Calculated properties

Crystal, Space group, System, Functional, Remark, CBM effective mass [m₀]
ordered In0.5Ga0.5S0.5Se0.5, "P-6m2, #187", -, rSCAN, -, 0.16
CsCl-type CsH, -, +2.25% shear strain between [110] and [001], DFT (PBE), doubtful, 0.38
hexagonal BN, -, at 2 GPa, DFT (PBE), -, 0.45
LuY2O4Cl, "P4/mmm, #123", at 6 GPa, DFT (PBE), -, 0.53
In2GaAlN4, Pm, +1% uniaxial strain along [010], GLLB-SC, -, 0.15
MgZn2O3, "C2/m, #12", -1.5% biaxial strain in the (001) plane, DFT (PBEsol), -, 0.24
Si5GeN8, Pm, -, DFT (PBE), -, 0.46
ordered Sc0.8In0.2N, "Immm, #71", +1.6% biaxial strain in the (010) plane, DFT (PBE), -, 0.32
ZrCoBi, "F-43m, #216", +3% biaxial strain in the (110) plane, GLLB-SC, doubtful, 1.30
ordered Cd0.5Zn0.5S, "P3m1, #156", +4.5% biaxial strain in the (11-20) plane, PBEsol+D3, -, 0.12
2H-MoTe2, "P63/mmc, #194", at 0.5 GPa, r2SCAN+rVV10, -, 0.50
NaNbSeS, "P-6m2, #187", "-2.25% uniaxial strain along [0001], other dimensions held", PBE+rVV10L, -, 0.53
GeHf5N8, "Pm, #6", -, GLLB-SC, doubtful, 0.45
ordered Na0.5Li0.5H, "P4/mmm, #123", "+2% biaxial strain in the (001) plane, other dimensions held", PBE+D3(BJ), -, 0.46
Au2BiAlO4, "P-3m1, #164", -, r2SCAN meta-GGA, -, 0.34
Li2ScYS4, "C2/m, #12", on the lattice of Li2ScBiS4, DFT-LDA, doubtful, 0.55